Calculated properties

The initial uptake of tricarbonyl(trimethylenemethane)ruthenium after the inhibitor (dimethylamino)trimethylsilane (100 Pa; a layer with a one-molecule gap in each cell wherever it stays) on Si0.5Ge0.5(100)-(2×1), with one H on each dimer atom versus amorphous SiO2 with 4.1 OH per nm² (gas-phase precursor at a pressure of 10 Pa) was studied in transition-state theory on HSE06-D3(BJ)//r²SCAN+rVV10 (no better than guessing on published processes) (remark: r2SCAN+rVV10 missed its lab check on sticking probabilities; first steps on ideal surfaces, not a film's selectivity; one patch of a glass that a learned potential made; the limits are for a further step that takes 1 s or no time; the reference surface relaxed to a lower form; the slab has a lower form; this approach missed its lab check on selectivity; uptake on H-terminated SiGe is rough; uptake on SiO2 is rough), where its log10[r_uptake(H-terminated SiGe)/r_uptake(SiO2)] at 250 °C (lower bound) equals 2.3 and its upper limit at 250 °C of the common logarithm of the rate of uptake on SiGe with H termination normalised to that on SiO2 equals 3.8.